formula, method, remark, result
cubic Ir₂P(110)/orthorhombic GdScO₃(100) interface, r2SCAN+rVV10, this method failed a lab check: work of separation, ideal work of separation 1.70 J/m2
tetragonal PtS(100)/rhombohedral Ge₄As₂Te₇(0001) interface, r2SCAN+rVV10, -, ideal work of separation 1.15 J/m2; shortest distance across the interface 2.64 Å; dipole potential step across the interface 0.90 eV
orthorhombic LaOS(111)/orthorhombic BaBr₂(001) interface, r2SCAN+rVV10, -, ideal work of separation 0.53 J/m2; shortest distance across the interface 2.62 Å; dipole potential step across the interface -0.69 eV
orthorhombic MoO₃(100)/hexagonal GaN(11-20) interface, r2SCAN+rVV10, -, ideal work of separation 0.95 J/m2; shortest distance across the interface 1.96 Å; dipole potential step across the interface 1.02 eV
rhombohedral NaHoS₂(0001)/tetragonal BaS₃(101) interface, r2SCAN+rVV10, -, ideal work of separation 0.63 J/m2; shortest distance across the interface 2.79 Å; dipole potential step across the interface -1.84 eV
tetragonal NiF₂(110)/rhombohedral ZnPdF₆(12-32) interface, r2SCAN+rVV10, -, ideal work of separation 0.91 J/m2; shortest distance across the interface 1.94 Å; dipole potential step across the interface -0.30 eV
orthorhombic LaRhO₃(100)/cubic GaN(110) interface, r2SCAN+rVV10, -, ideal work of separation 2.71 J/m2; shortest distance across the interface 1.82 Å; dipole potential step across the interface -0.26 eV
Ni(111) on Ni2Si(100) (Co2Si structure), r2SCAN+rVV10, this method failed its lab check, "ideal work of separation 3.70 J/m2; min(W_sep, 2γ_metal) 3.70 J/m2; wetting angle θ 60 deg"